DFT results

Within r²SCAN+rVV10, a freestanding HfO₂ membrane with (100) faces and 6 cation layers, derived from the antipolar orthorhombic Pbca polymorph (indices based on a 10.0 × 5.2 × 5.0 Å unit cell, -3% in-plane biaxial strain, no adsorbates) (remark: not checked against measurements; it may have no barrier to the lower form; only metastable) is found to have a vertical distance from cation layer 1 to cation layer 2, counted from the face where the vacuum level is higher of 2.679 Å, a vertical distance from cation layer 2 to cation layer 3, counted from the face where the vacuum level is higher of 2.759 Å, a vertical distance from cation layer 3 to cation layer 4, counted from the face where the vacuum level is higher of 2.379 Å, a vertical distance from cation layer 4 to cation layer 5, counted from the face where the vacuum level is higher of 2.734 Å and a vertical distance from cation layer 5 to cation layer 6, counted from the face where the vacuum level is higher of 2.632 Å.

a free-standing (0001) film of 4 cation layers cut from hexagonal (P-3m1) La2O3 (indexed on a 3.9 × 3.9 × 6.1 Å cell, 2×2 cell, with 1 × (O replaced by 2 Cl) on each face per 53 Å² cell) was studied in r²SCAN+rVV10 (remark: not checked against measurements; the film left that phase as it relaxed, and what it became depends on the search), where its cation layer 1–2 spacing (surface layer = 1, avg. of both sides) equals 2.947 Å and its cation layer 2–3 spacing (surface layer = 1, avg. of both sides) equals 3.252 Å.